{"formula": "LiHCl2", "sg": "R-3m", "xc": "vdW-DF-cx", "volume [Å^3/atom]": 18.1}